{"formula": "HgS₂O₇", "sg": "P2₁/c", "xc": "r2SCAN with spin–orbit coupling", "valence-band spin-splitting energy [meV]": 0.00, "valence-band spin-splitting strength α_v [eV Å]": 0.00, "conduction-band spin splitting [meV]": 0.00, "linear spin-splitting coefficient of the conduction band [eV Å]": 0.00}
{"formula": "SrCaCu₂As₂", "sg": "P3̄m1", "xc": "r2SCAN with spin–orbit coupling", "valence-band spin-splitting energy [meV]": 0.00, "valence-band spin-splitting strength α_v [eV Å]": 0.00, "conduction-band spin splitting [meV]": 0.00, "linear spin-splitting coefficient of the conduction band [eV Å]": 0.00}